At the HSE06 level, substitutional silver on the zinc site neighboring substitutional nitrogen on the oxygen site in wurtzite zinc oxide (No. 186) (charge +3, spin 1/2, about Cs symmetry, nucleus: Ag with 2 O at 2.00 Å and 1 N at 2.04 Å, part of the defect, 2.04 Å from the atom with the most spin) shows a Voronoi spin population of the atom of -0.106 electrons, a net p-electron spin within the atom's projector augmented-wave sphere of 0.001 electrons, a d-orbital spin population in the atom's PAW sphere of -0.104 electrons and a f component of the site's PAW-sphere spin magnetisation of 0.001 electrons.

At the BEEF-vdW on rev-vdW-DF2 geometries level, an ordered monolayer of the thiol C18H38S (R-SH → RS* + H*, R = octadecyl, H* on a surface anion) on adsorbate-free MgO(100) (molecules packed at 3.79 per nm², 1 to a cell) (remark: not checked against measurements; protons moved, so the layer isn't quite the equation's product) shows an energy of reaction per attached molecule starting from the unfunctionalised substrate and the gas (negative if downhill) of -1.42 eV.

At the PBEsol on r2SCAN geometries level, substitutional zirconium on the niobium site in hexagonal niobium diboride (NbB₂) (No. 191) (remark: not checked against measurements) shows a defect formation energy of dissolved Zr, chemical potentials fixed by bulk Zr and bulk Nb of -0.85 eV.

At the B3LYP-D4/C-PCM level, the third TS in the oxidation of the In-P linkage of In(OH)₂(H₂O)-PH₂ (cluster model of InP) by Br₂ in water (3 further explicit waters, etchant at 1 mol/L, multistep oxidation; at this point: In-P breaks) shows a d(In–P) for the bond to the leaving group of 3.479 Å and a magnitude of the imaginary vibrational frequency of 52 cm^-1.

According to r²SCAN, Pd diffusion in bulk Ir (remark: this method missed its lab check) has an activation energy for diffusion (including any defect formation energy) of 4.17 eV.

According to DD-PBE0 + transition-state theory with r2SCAN prefactors, an O vacancy holding one H in amorphous In-Sn-Zn oxide (In:Sn:Zn = 3:1:2) (mean over sites) (remark: a learned potential made the glass; not checked against measurements; in r2SCAN it would probably ionise first at some sites) has a log10(rate/s⁻¹) at T = 100 °C, hydroxyl formation from H bound to metal, lowest-barrier hop, defect charge +1 of -1.7 and a log10(rate/s⁻¹) at T = 250 °C, hydroxyl formation from H bound to metal, lowest-barrier hop, defect charge +1 of 2.5.

According to rev-vdW-DF2, CH₃C(C)NC(ads) on (Al,Co)-terminated CoAl(110) with I preadsorbed at 2.2 nm⁻² (0.91 nm² of surface per periodic cell) (remark: this method missed its lab check on clean surfaces; the program warned about an electronic state) has a ΔE_ads relative to the clean surface (positive = weaker adsorption) of -0.06 eV.

At the TASK level, an O vacancy with 2 N in place of 2 O beside it near the interface of monoclinic HfO2(001) on amorphous SiO2 (0.2 Å into the monoclinic HfO2 from interface 1) (remark: one site in one model; involves a charge at which two N have bonded as N2 or its anion; the defect moves or rebonds away from this site; includes a wider rearrangement of the stack; its depth differs with its charge; the same calculation in HSE06 missed its lab check) shows a +6/+2 transition energy with respect to the valence-band top of monoclinic HfO₂ of 2.28 eV.

According to r²SCAN, the Ta-O pair (Ta on Mo's site and interstitial O) in Mo (Im-3m) (108-site supercell, 1.94 Å apart, sharing 3 host neighbours, O beside 4 Mo) (remark: not checked against measurements) has a binding energy (positive for attraction) of 0.024 eV.

According to r2SCAN+rVV10, an α-In2Se3-type monolayer of Al2SeTe2 (Se-Al-Te-Al-Te from the bottom) (the polar form is the one with its fourfold metal below, in a form with the polarity reversed, on its own relaxed lattice) (remark: not checked against measurements) has a ΔE_tot w.r.t. the polar polymorph of 81.71 meV per 5-atom cell.

At the r²SCAN level, a Ga atom (bonded to 4 O; 3.28 Å from the defect) at interstitial H (charge -1; as a hydroxyl; nearest metals Zn at 2.3 Å, Zn at 2.5 Å, Zn at 2.5 Å, Zn at 2.6 Å and Ga at 2.9 Å) in a-In–Ga–Zn–O with cation ratio In:Ga:Zn = 1:1:4 (remark: not checked against measurements; a learned potential made the glass; it may ionize in a larger cell; metals trap two of the electrons, and in HSE06 such forms are almost never as stable as charge +1; includes a lasting rearrangement of the glass; without the cell's charged background, about 0.2 eV higher per unit of positive charge; with the core hole its sign may differ) shows an initial-state chemical shift of the Ga 1s binding energy from its mean in the defect-free film of -0.38 eV and an initial-state Ga 1s core-level binding energy shift relative to the same atom in the defect-free structure of -0.06 eV.

At the r2SCAN ΔSCF on r2SCAN+rVV10 geometries level, an N atom (in C6H16HfN2; bonded to 2 C and Hf, and to Zr of the surface) of the adsorbed product of the step O-H* + O-Hf(NEtMe)3* → (O)2Hf(NEtMe)2* + HNEtMe (earlier: Hf(NEtMe)4 binds at O-H and loses NEtMe as HNEtMe) on OH-terminated m-ZrO₂(1̄11) (4.5 bridging OH nm⁻²) (adsorbed at an areal density of 0.75/nm²) (remark: not checked against measurements; the product may have lower forms) shows a nitrogen 1s core-level shift (CLS) from the N site with 2 C and one Hf as nearest neighbours in an isolated Hf(NEtMe)4 molecule of -0.31 eV, a N 1s core-level shift in the initial-state approximation, referenced to N bonded to 2 C and one Hf in the free Hf(NEtMe)4 molecule of 0.73 eV and a final-state component of ΔBE(N 1s) vs. N bound to 2 C and Hf in Hf(NEtMe)4(g) of -1.04 eV.

At the LAK ΔSCF on r2SCAN geometries level, a Zn atom (with a share of the trapped electrons; neighbours O at 1.97, 2.09 and 2.10 Å; nearest metal Zn at 2.43 Å; 1.48 Å from the defect) at an O vacancy with one H 2.6 Å away (charge -1; as H on metal; the missing O was bonded to 4 Zn; the metals nearest to the vacant site are Zn at 1.5 Å, Zn at 1.6 Å, Zn at 1.8 Å, Zn at 2.1 Å and Zn at 3.5 Å) in amorphous Ga-Zn-O with Ga:Zn = 1:2 (remark: not checked against measurements; a learned potential made the glass; metals trap two of the electrons, and in HSE06 such forms are almost never as stable as charge +1; without the cell's charged background, about 0.2 eV higher per unit of positive charge) shows a core-electron binding energy shift ΔCEBE of Zn 2p from the Zn mean in the defect-free film of 0.03 eV.

At the r²SCAN level, a metal with a share of the trapped electrons at an O vacancy holding one H (charge -1; with two electrons trapped on metals) in amorphous In-Ga-Zn oxide (In:Ga:Zn = 5:1:6) (remark: such values missed their lab check; a learned potential made the glass; most sites may ionize in a larger cell; most sites are probably less stable than at charge +1) shows a ⁷¹Ga QCC magnitude (C_Q), max. of 5 sites where the metal is Ga of 49.0 MHz and a standard deviation (1σ) of the magnitude of the ⁷¹Ga quadrupolar coupling constant C_Q over 5 sites where that atom is Ga of 13.9 MHz.

At the PBEsol ΔSCF on r2SCAN+rVV10 geometries level, a Ru atom (in C14H17Ru; bonded to 7 C, and to 3 Ta of the surface) of reacted Ru(EtCp)2 (split into C14H17Ru (on Ta) and H (on Ta)) on Ta(110) (clean surface) (adsorbed at an areal density of 0.81/nm²) (remark: its lab check passed, but had no case like this; its calibration, in a metal, may not carry over; other products may be lower; less sure for a transition metal in a compound) shows a binding energy of the Ru 3d5/2 photoemission line (zero at the Fermi level, calibrated using one measured line) of 279.64 eV.

According to r2SCAN-D4//ωB97X-D3(BJ), the gas-phase silylation ScCp2Cl + Si2H6 → Sc(SiH3)Cp2 + SiH3Cl (remark: not checked against measurements; the saddle lies below the separated products) has a ΔH‡ (298 K, singlet path, vs. separated reactants) of 95.7 kJ mol⁻¹.

At the ωB97M-V/SMD//B3LYP-D4 with no outer waters level, [VO(C₆H₄O₂)(H₂O)₃] in aqueous solution (distorted octahedral, doublet, ligand bound by 2 phenolic O; ligand, in any protonation state: catecholate) shows a lowest Wiberg bond order from V to the ligand's phenolic O of 0.57, a highest Wiberg bond order from V to the ligand's phenolic O of 0.58, a V–O(oxo) Wiberg bond order of 1.95, a smallest WBI between V and a coordinated water molecule of 0.12 and a max. WBI(V–OH2) of 0.28.

At the r2SCAN ΔSCF on r2SCAN+rVV10 geometries level, a C atom (bonded to 3 H and Si; one of 3 alike) of intact adsorbed SiMe3(NMe2) on W(110) (clean surface) (adsorbed at an areal density of 0.88/nm²) (remark: not checked against measurements; the hole is probably overscreened in this small cell; a charge-transfer final state, so the main line may lie higher) shows a core-level C 1s binding-energy shift (relative to C bonded to 3 H and Si in gaseous SiMe3(NMe2), after adding the adsorbate-free surface's work function) of 0.44 eV.

At the r²SCAN level, an In atom (neighbours O at 2.04, 2.07, 2.14, 2.18 and 2.38 Å; nearest metal Ga at 2.91 Å; 3.25 Å from the defect) at an O vacancy (charge +2; the missing O was bonded to 1 In and 2 Ga; nearest metals Ga at 2.1 Å, Ga at 2.4 Å, Ga at 2.8 Å, In at 3.2 Å and Ga at 3.4 Å) in amorphous In-Ga-O with In:Ga = 1:2 (remark: not checked against measurements; a learned potential made the glass; includes a lasting rearrangement of the glass; without the cell's charged background, about 0.2 eV higher per unit of positive charge; with the core hole its sign may differ) shows an initial-state chemical shift of the In 1s binding energy from its mean in the defect-free film of 0.41 eV and an initial-state In 1s core-level binding energy shift relative to the same atom in the defect-free structure of 0.32 eV.

At the r2SCAN+rVV10 level, the band of the bend of OH bonded to Si (mixed with the Si-O stretch of OH bonded to Si; the 2nd highest in wavenumber of 3 such; 2 modes per cell) on amorphous SiO₂ with a surface OH density of 4.1 nm⁻² (cell covering 1.5 square nanometres) (remark: such values missed their lab check in r2SCAN+rVV10; one small patch, and a learned potential made the glass) shows a harmonic freq. (intensity-weighted avg.) of 991 cm^-1.

According to ωB97M-V/SMD//B3LYP-D4, the aqueous oxidation of the Si-H bond of Si-H on the dimer of a nine-atom cage cut from Si(100) and capped with H (a cluster model of silicon) by H2O2 with NH3 (microsolvated by 3 additional waters, 1 M etchant with its components preassociated, oxidation via a stepwise route) (remark: this method missed its lab check; probably too high, as this functional overestimates saddles with a long O-O bond) has a TS2 electronic energy relative to separated reactants (H-O forms, Si-H breaks, O-O breaks) of 59.1 kJ mol⁻¹.

According to HSE06, substitutional chlorine on the carbon site neighboring substitutional phosphorus on the carbon site in 4H-silicon carbide (4H polytype, charge -1, spin 1/2, on the hexagonal site of C and the quasi-cubic site of C, about C1 symmetry, nucleus: C with 4 Si at 1.87 to 1.89 Å, 4.42 Å from the atom with the most spin) (remark: probably depends on the cell's size) has a principal ¹³C hyperfine coupling constant of smallest magnitude of 20.4 MHz, an intermediate-magnitude principal value of the ¹³C hyperfine tensor of 20.6 MHz, a principal ¹³C hyperfine coupling constant of largest magnitude of 24.7 MHz and a core polarisation term of the ¹³C isotropic HFCC of -0.95 MHz.

According to r2SCAN+rVV10, an F atom (in a molecule with no bond to the surface; bonded to H; accepting 2 H bonds from O, donating an H bond to O) of intact adsorbed HF on a-InGaZnO₄ (6.9 OH/nm²) (adsorbed at an areal density of 0.86/nm²) (remark: one small patch, and a learned potential made the glass; the surface is metastable, as it has a lower form; at best metastable, as a reacted form is lower; a bond of the surface opens) has a r(F-H) of 1.07 Å, a minimum H-to-acceptor distance in H-bonds accepted from oxygen donors of 1.79 Å, a d(H···O) of the donated H-bond of 1.30 Å and a z coordinate relative to the highest non-hydrogen atom of the slab without adsorbate of 0.0 Å.

According to r²SCAN, the F-43m InP host with scandium incorporated at 1.56% of the indium lattice positions (3.1×10²⁰ cm⁻³) (neutral dopants in a periodic supercell, lattice constants fixed at the undoped r2SCAN+rVV10 values, without SOC) (remark: the same calculation in HSE06 missed its lab check) has a calculated E_g(doped) − E_g(undoped), taken between host-like band edges of 0.063 eV.

At the r²SCAN level, substitutional aluminum on the silicon site neighboring substitutional phosphorus on the silicon site in orthorhombic disilicon dinitride oxide (Si₂N₂O) (No. 36) (charge 0, atom: Al with 1 O at 1.77 Å and 3 N at 1.81 to 1.82 Å, part of the defect) shows a ground-state partial charge on aluminum from Bader analysis of 2.45 e.

According to harmonic transition-state theory on RPBE//rev-vdW-DF2, the reaction Al(N(CH3)2)(iPr-amd)* → Al(iPr-amd)* + N(CH3)2* on Al/Cu-terminated η2-CuAl(001) (axes b < c < a) (iPr-amd: N,N'-diisopropylacetamidinate) has a log₁₀ of the forward rate constant k_f (s⁻¹) at 200 °C of 5.5, a log₁₀ of the forward rate constant k_f (s⁻¹) at 300 °C of 7.0, a log₁₀ of the forward rate constant k_f (s⁻¹) at 400 °C of 8.1 and a common logarithm of the rate constant of the back reaction in s⁻¹ per site, at 300 °C and unit coverages of 12.5.

According to HSE06, substitutional tungsten on the gallium site in cubic gallium phosphide (charge +1, spin 1, about Td symmetry, nucleus: W with 4 P at 2.36 Å, part of the defect and with the most spin) has a Voronoi spin population of the atom of 1.503 electrons, a spin-up minus spin-down s occupation in the atom's PAW sphere of 0.113 electrons, a net p-electron spin within the atom's projector augmented-wave sphere of 0.001 electrons, a d-orbital spin population in the atom's PAW sphere of 1.228 electrons and a f component of the site's PAW-sphere spin magnetisation of -0.001 electrons.

At the r²SCAN level, substitutional boron on the aluminum site neighboring substitutional hafnium on the aluminum site in wurtzite aluminum nitride (No. 186) (charge -1, C1 symmetry, atom: the defect's B, with 3 N, 1 Al and 1 Hf as neighbours) (remark: the ground state's spin is unsure) shows a largest eigenvalue of the on-site force-constant matrix (all other atoms held fixed) of 20.5 eV/Å², an on-site force constant along the intermediate principal axis (all other atoms fixed) of 13.8 eV/Å² and an on-site force constant along the softest direction (all other atoms fixed) of 12.6 eV/Å².

According to r²SCAN, interstitial fluorine in cubic zirconium carbide (ZrC) (No. 225) (ground-state site, kick-out geometry with F on the C site, F neighbors: 6 Zr and 1 C, matrix C shifted off-lattice) has a q_Bader(F) of -0.89 e and a QTAIM atomic basin volume of F of 10.6 Å3.

At the rev-vdW-DF2 level, the decomposition of SiCl₄* to SiCl₃* + Cl* over silicon-terminated tetragonal MoSi₂(112) with preadsorbed fluorine (14.5 atoms/nm²) (1.24 nm² of surface per periodic cell) (remark: this method missed its lab check on clean surfaces' barriers; the surface itself rearranges; the layer has a lower arrangement that the search missed; the saddle has no imaginary mode on a rigid slab; may include a further rebuilding of the surface; the saddle is mainly another motion than the bond's breaking) shows a forward activation barrier from the adsorbed reactant of 3.19 eV.

At the r²SCAN level, Ir interstitial in a-SiOCN with 11% H (net charge 0, mean of per-cell minimum-energy sites) (remark: the glass is a bond-switching model) shows a net atomic charge of Ir from Bader analysis of -0.61 e and a net magnetic moment (spin) of 1 μB.

At the r2SCAN on HSE06 geometries level, substitutional beryllium on the aluminum site in corundum (alumina) (charge 0, spin 1/2, about C1 symmetry, nucleus: Al with 6 O at 1.82 to 1.97 Å, 1.87 Å from the atom with the most spin) shows a ²⁷Al quadrupolar coupling constant of -2.09 MHz and a Voronoi spin population of the atom of -0.007 electrons.